| Formula | Space group | System | Theory | Remark | Highest zone-center phonon frequency [cm⁻¹] |
|---|---|---|---|---|---|
| Pd3Si2 | R-3m | +2.4% biaxial strain in the (0001) plane | DFT (r2SCAN) | without LO-TO splitting | 371 |